{"formula": "BaTeSe3", "sg": "#62", "case": "(011) face, terminated by Se over Ba, from the bulk band edges", "xc": "HSE06", "electron affinity [eV]": 3.20}